Q: What does r²SCAN-D4/SMD//B3LYP-D4 with 12 explicit outer waters give for the aqueous-phase ligand exchange between [Hf(C6H4O2)(OH)2(H2O)2] and C6H6O2 yielding [Hf(C6H4O2)2(H2O)3] + H2O (ligand, in any protonation state: catecholate) (remark: not checked against measurements, and ωB97M-V/SMD's mean absolute error on binding constants is 2.5 log units)?
A: The logarithmic equilibrium constant log K at 25 °C is 6.7.

Q: What does LC-ωPBE-D3(BJ)/SMD//B3LYP-D4 with no outer waters give for the aqueous-phase ligand exchange between [Pt(NH3)(OH)4(H2O)] and NH3 yielding [Pt(NH3)2(OH)4] + H2O (remark: not checked against measurements, and ωB97M-V/SMD's mean absolute error on binding constants is 9.3 log units)?
A: The logarithmic equilibrium constant log K at 25 °C is 13.9.